Calculated properties

* tetragonal scheelite VBiO4 (I41/a): r2SCAN+rVV10 modulus of rigidity 50 GPa, Young's modulus (Y) 135 GPa
* Lu16O23 (P1): r2SCAN modulus of rigidity 72 GPa, Young's modulus (Y) 186 GPa
* AlTa5C6 (C2/m): r2SCAN modulus of rigidity 221 GPa, Young's modulus (Y) 538 GPa
* Fe2SiB2 (P4/mbm): r2SCAN modulus of rigidity 123 GPa, Young's modulus (Y) 318 GPa
* Ba3GeO5 (P4/mmm): r2SCAN modulus of rigidity 50 GPa, Young's modulus (Y) 127 GPa
* Al16Mg10Ca7Te40 (R3): r2SCAN modulus of rigidity 16 GPa, Young's modulus (Y) 39 GPa
* Al7Ag5Ca (Imm2): r2SCAN modulus of rigidity 53 GPa, Young's modulus (Y) 132 GPa
* W5Ge3 (I4/mcm): r2SCAN modulus of rigidity 97 GPa, Young's modulus (Y) 259 GPa
* Lu10Li10O19 (P21/m): r2SCAN modulus of rigidity 70 GPa, Young's modulus (Y) 177 GPa
* ZrLuN2 (R-3m): r2SCAN modulus of rigidity 169 GPa, Young's modulus (Y) 407 GPa
* Ni4Cu4GaAl7 (P4mm): r2SCAN modulus of rigidity 73 GPa, Young's modulus (Y) 190 GPa
* ThCoN (P42/mmc): r2SCAN modulus of rigidity 61 GPa, Young's modulus (Y) 162 GPa
* NaGeSiN3 (Cc): r2SCAN+rVV10 modulus of rigidity 103 GPa, Young's modulus (Y) 259 GPa
* Nb8CsSi2Te8 (P4/m): r2SCAN+rVV10 modulus of rigidity 17 GPa, Young's modulus (Y) 43 GPa
* SnTh4Y2Se12 (C2/m): r2SCAN modulus of rigidity 12 GPa, Young's modulus (Y) 30 GPa
* Zn7Pd7Ni2Sc2 (Cmmm): r2SCAN modulus of rigidity 56 GPa, Young's modulus (Y) 150 GPa
* Ta16CrAl7O48 (Cmmm): r2SCAN modulus of rigidity 127 GPa, Young's modulus (Y) 326 GPa
* GaSr4NaAs2Te3 (C2/c): r2SCAN+rVV10 modulus of rigidity 25 GPa, Young's modulus (Y) 62 GPa
* Co2H (Pbcn): r2SCAN modulus of rigidity 128 GPa, Young's modulus (Y) 323 GPa
* Hf5ZrS8 (Pm): r2SCAN modulus of rigidity 68 GPa, Young's modulus (Y) 167 GPa
* ZnSc3InGa4TiO15 (C2): r2SCAN modulus of rigidity 65 GPa, Young's modulus (Y) 170 GPa
* Ba7Ta8O24 (P-3m1): r2SCAN modulus of rigidity 78 GPa, Young's modulus (Y) 201 GPa
* MnK6Se4 (P63mc): r2SCAN+rVV10 modulus of rigidity 11 GPa, Young's modulus (Y) 28 GPa
* Fe9O10 (P-1): r2SCAN+U modulus of rigidity 51 GPa, Young's modulus (Y) 134 GPa
* SnMgAg2Se4 (I-4): r2SCAN+rVV10 modulus of rigidity 12 GPa, Young's modulus (Y) 32 GPa
* Li2Ga2TiGeO8 (R3): r2SCAN modulus of rigidity 32 GPa, Young's modulus (Y) 85 GPa
* Ir (C2/m): r2SCAN modulus of rigidity 153 GPa, Young's modulus (Y) 388 GPa; vs measured: Ir (Fm-3m): shear modulus 214 GPa; Ir (fcc, Fm-3m): Young's modulus 515 GPa
* W4Mg3O16 (P-1): r2SCAN+U modulus of rigidity 53 GPa, Young's modulus (Y) 135 GPa
* Zn8RbCsSb2Te6O32 (P-1): r2SCAN modulus of rigidity 37 GPa, Young's modulus (Y) 99 GPa
* Ti3PdSb7 (Pnma): r2SCAN modulus of rigidity 54 GPa, Young's modulus (Y) 136 GPa
* CuNi3Ge4 (Pm): r2SCAN modulus of rigidity 34 GPa, Young's modulus (Y) 91 GPa
* Hf2V4Al3C3 (C2/c): r2SCAN modulus of rigidity 126 GPa, Young's modulus (Y) 306 GPa